First-principles data

According to r²SCAN-L, GaAl3As3Bi in R3m has an electron band mass of 0.09 m_0.
At the LAK level, Ga2AgPd2 in P-3m1 shows a DOS within ~0.2 eV of E_F of 0.327 states/eV per atom.
At the PBE0 level, Cu3PSSe3 in Cm shows a calculated band gap of 2.15 eV.
According to optB88-vdW, Ag2Al in I4/mmm has a frequency of the lowest Γ-point optical mode (negative values denote imaginary frequencies) of 113.0 cm-1.
According to vdW-DF2, AuBaP in I41md (remark: doubtful: this method may have relaxed the cell to another structure than the given one) has an atomic volume of 29.7 Å³/atom.
At the r²SCAN+SOC level, AgAuCdSiS4 in I-4 (remark: doubtful: the cell and its end members may not have kept one structure) shows an energy relative to the composition-weighted average of Ag2CdSiS4 and Au2CdSiS4 in their I-42m forms of -0.418 meV per atom.
At the HSE12s level, NiV in P21/m (-0.8% uniaxial strain parallel to [010]) shows a frequency of the lowest Γ-point optical mode (negative values denote imaginary frequencies) of 110.8 cm-1.
At the PET-OMAD-S (machine-learned potential) level, GaCdPSe in R3m shows a frequency of the highest optical mode at Γ in the computed cell of 336.0 cm-1.